Computed values

DFT (PBEsol) run on CrPt (space group P4/mmm), neutral missing Cr atom (VCr), supercell of 32 atoms (remark: not the ground state; doubtful) finished: mean radial displacement of the defect's first coordination shell (positive outward) = -0.009 Å, maximum atomic displacement in the host lattice = 0.014 Å
r2SCAN meta-GGA run on NbNiCuAl (space group F-43m), neutral missing Nb atom (VNb), supercell of 32 atoms finished: mean radial displacement of the defect's first coordination shell (positive outward) = -0.423 Å, maximum atomic displacement in the host lattice = 0.961 Å